ReFe₃Si₄ in No. 229 by DFT (r2SCAN) => magnetic moment 0.00 μB per atom
CaTa₂S₄ in No. 58 by DFT (r2SCAN) => magnetic moment 0.00 μB per atom
Nd₂Hf₂O₇ in No. 227 by DFT (r2SCAN) (remark: 4f moments left out) => magnetic moment 0.00 μB per atom
KNaScInO₄ in No. 11 by DFT (r2SCAN) => magnetic moment 0.00 μB per atom
Pd8H7 in Fm-3m by DFT (r2SCAN) => magnetic moment 0.00 μB per atom
Ra₈Sn₃Bi in No. 221 by DFT (r2SCAN) (remark: the magnetic order is undecided) => magnetic moment 0.08 μB per atom
W₂Be₂SiC₄ in No. 156 by hybrid DFT (HSE06) => magnetic moment 0.00 μB per atom
RbSi3As3 in Pmn21 by r2SCAN+rVV10 => magnetic moment 0.00 μB per atom
MgSb2O4 in P42/mbc by DFT (r2SCAN) => magnetic moment 0.00 μB per atom
Zn₂Hf(CN₂)N₂ in No. 164 by DFT (r2SCAN) => magnetic moment 0.00 μB per atom
NbW7 in P4/mmm by DFT (r2SCAN) => magnetic moment 0.00 μB per atom
HfTaC₂ in No. 166 by DFT-PBEsol => magnetic moment 0.00 μB per atom